DFT results

Crystal; Space group; Method; Remark; Heat of formation [eV atom⁻¹]
Ru9O10; No. 2; DFT-PBEsol; -; -0.31
MoW3S8; No. 187; HSE06+D3(BJ); doubtful: it includes the strain energy of another functional's geometry; -0.99
NbSn2S4Se2; P3m1; BEEF-vdW; -; -0.37
LiBiO2; P4/nmm; MACE-MPA-0+D3(BJ) (machine-learned potential); -; -1.67
Hf4NiPd7Sn4; P-43m; hybrid DFT (HSE06); -; -0.84
In5AuY3; No. 189; DFT-PBEsol; -; -0.60
CrNbZrC; No. 187; PET-OMat-S (machine-learned potential); -; -0.07
BaSrRhH5; Imm2; vdW-DF-cx; -; -0.67
TaBiCa2O6; No. 12; DFT (LDA); doubtful: it includes the strain energy of another functional's geometry; -2.86
MoSr3S6; No. 12; OFR2; doubtful: it includes the strain energy of another functional's geometry; -1.39
HgCu2GeSeTe3; No. 8; DFT (r2SCAN); -; -0.18
ZrMo2SiC4; P3m1; TM; doubtful: it includes the strain energy of another functional's geometry; 0.12
Tl2BaSe2O8; No. 166; LAK; doubtful: it includes the strain energy of another functional's geometry; -1.47
Mg3Hg4Se2Te5; No. 160; SOGGA; -; -0.43
Mo2RuSiN2; No. 99; vdW-DF-cx; doubtful: it includes the strain energy of another functional's geometry; -0.45
AlIn3Sb2As2; No. 156; LAK; -; -0.35
SnHgNa2SSe3; No. 8; DFT (LDA); doubtful: it includes the strain energy of another functional's geometry; -0.62
SnCu2Zr; No. 194; MACE-MPA-0 (machine-learned potential); -; -0.26
Rb2SeCl6; No. 225; DFT (r2SCAN); -; -1.32
Al2In3P5; No. 160; DFT (r2SCAN); -; -0.49
CaNiO2; P4/mmm; hybrid DFT (HSE06); doubtful: it includes the strain energy of another functional's geometry; -2.10
NiPt2Fe; No. 139; PET-OMat-S (machine-learned potential); -; -0.22
InB6Sb7; R3; SevenNet-0+D3(BJ) (machine-learned potential); -; 0.35
Mg3HfIr8; P3m1; rev-vdW-DF2; doubtful: it includes the strain energy of another functional's geometry; -0.38
AgMnSc2C; No. 123; PET-OMat-S (machine-learned potential); not the ground state; -0.36
Bi4Lu2O9; No. 12; vdW-DF-C09; doubtful: it includes the strain energy of another functional's geometry; -2.17
Al4NiPt2Ru; No. 65; PET-OMat-S (machine-learned potential); -; -0.84
In6AgBa; No. 123; MS2; doubtful: it includes the strain energy of another functional's geometry; -0.30
BeHg2STe2; No. 119; PET-MAD-S 1.6 (machine-learned potential); -; -0.28
NbHfO4; No. 113; DFT (r2SCAN); -; -3.27
HfGeS4; No. 88; DFT (r2SCAN); -; -0.93
Bi2Al2Ca; No. 194; hybrid DFT (HSE06); -; -0.33